DFT results

We ran DFT (PBEsol) on V3TiC2Ge2 (P3m1) and found that its lowest optical phonon at the zone centre (negative if imaginary) is 111.1 cm⁻¹, its resistivity from phonons at 300 K (in the basal plane) is 23.35 μΩ cm, its resistivity from phonons at 300 K (along c) is 54.92 μΩ cm, its electron-phonon coupling constant λ is 0.390 and its electrons' mean free path at 300 K is 4.789 nm.
We ran PET-OMAD-S+D3(BJ) (machine-learned potential) on MgIn2SnO6 (R3, No. 146) (uniaxially strained by +0.5% along [1-100]) and found that its energy relative to the unstrained cell is 0.179 meV/atom and its uniaxial stress, positive in tension is 0.992 GPa.
We ran r2SCAN+rVV10 on ZrTaSe3Te (P3m1) (at 4 GPa) and found that its lowest optical phonon at the zone centre (negative if imaginary) is 25.73 cm⁻¹.
When YLu3Ag2O4 (Amm2, No. 38) is calculated with DFT (PBEsol), the formation energy is -2.5 eV/atom.
When Ga2NAs (Pmc21, No. 26) is calculated with DFT (r2SCAN), the lattice constant a is 3.584 Å, the lattice constant b is 6.222 Å, the lattice constant c is 5.865 Å, the density is 5.799 g/cm³, the mean distance to the nearest neighbour is 2.099 Å and the mean distance from N to its 4 nearest neighbours is 2.019 Å.
When CsIrO2 (R-3m, No. 166) is calculated with DFT (PBEsol), the shear modulus (Hill average) is 79.82 GPa, the Young's modulus (Hill average) is 198.9 GPa, the elastic constant C11 is 329.9 GPa, the elastic constant C12 is 77.30 GPa and the elastic constant C13 is 56.06 GPa.
We ran MGGAC on CsRb3H4Se4 (P1) (-3% uniaxial strain along [100], other dimensions held) and found that its calculated smallest direct gap is 3.957 eV.
When Cs4RbAgO2Te (P4/mmm, No. 123) is calculated with DFT (PBEsol), the bulk modulus is 20 GPa.
We ran DFT (PBEsol) on Y2C3N6 (C2/m) (+2.4% biaxial strain in the (001) plane) (remark: without LO-TO splitting) and found that its highest zone-center phonon is 2065 cm-1.
We ran M06-2X on BaSrAuSb (F-43m, No. 216) and found that its calculated band gap is 2.7 eV.
We ran DFT (PBEsol) on AlB2-type HfB2 (P6/mmm, No. 191) and found that its density of states within about 0.4 eV of the Fermi level is 0.099 states/eV per atom.
When Li2MgZnAs2 (P-4m2) is calculated with DFT (r2SCAN), the volume is 18 Å³/atom.
When Co3ZnAl2 (P4/mmm, No. 123) is calculated with HSE12, the lowest optical phonon at the zone centre (negative if imaginary) is 165.4 cm⁻¹.
When TiTaMnNi (F-43m, No. 216) (in the TiTaMnIr lattice) is calculated with DFT (r2SCAN), the mean distance to the nearest neighbour is 2.668 Å and the mean distance from the Ni site to its 8 nearest neighbours is 2.668 Å.
When Hg5Zn2Se7 (I-4m2, No. 119) is calculated with PET-OMat-S (machine-learned potential), the formation energy is -0.3 eV/atom.
We ran AM05 on AlIn2As3 (P6322, No. 182) and found that its density of states within about 0.4 eV of the Fermi level is 0.402 states/eV per atom and its highest zone-centre vibration of the computed cell is 205.3 cm⁻¹.